DFT results

1. reaction MoHCp(CO)3* → MoCp(CO)3* + H* on Mo(110) precovered with 11.4 O per nm², surface cell area 1.75 nm²: harmonic transition-state theory on RPBE//rev-vdW-DF2 (remark: the layer has a lower arrangement that the search missed; may be too fast, as any rise to the separated fragments isn't counted) log10 of the reaction probability per collision from the gas (300 °C, if the layer doesn't block it) -9.9
2. the reaction Rh(MeCp)(chd)* → Rh(cyclo[C(CH2)CHCHCHCH])(chd)* + H* on Rh(211) precovered with 11.2 H per nm², 1.78 nm² cell, chd: 1,3-cyclohexadiene: harmonic transition-state theory on rev-vdW-DF2 (remark: this method missed its lab check on clean surfaces' barriers; the saddle has no imaginary mode on a rigid slab; may be too fast, as any rise to the separated fragments isn't counted) log10 of the reaction probability per collision from the gas (300 °C, if the layer doesn't block it) 0.0
3. HCOOH(ads) → COOH(ads) + H(ads) on Ir(111) with 1.9 nm⁻² of preadsorbed hexafluoroacetylacetonate, 1.61 nm² cell, hfac: hexafluoroacetylacetonate: harmonic transition-state theory on r2SCAN+rVV10//rev-vdW-DF2 (remark: the same calculation in rev-vdW-DF2 missed its lab check on clean surfaces' barriers; any barrier to entering the layer is left out) log10 of the reaction probability per collision from the gas (300 °C, if the layer doesn't block it) -1.2
4. the reaction Si3H8* → SiH3SiH2SiH2* + H* on Ru/Si-terminated CsCl-type RuSi(110) precovered with 12.3 F per nm², 0.97 nm² cell: harmonic transition-state theory on r2SCAN+rVV10//rev-vdW-DF2 (remark: the same calculation in rev-vdW-DF2 missed its lab check on clean surfaces' barriers; the layer has a lower arrangement that the search missed; the surface itself rearranges; counts from the reactant's rearranged layer; may include a further rebuilding of the surface) log10 of the reaction probability per collision from the gas (300 °C, if the layer doesn't block it) 0.0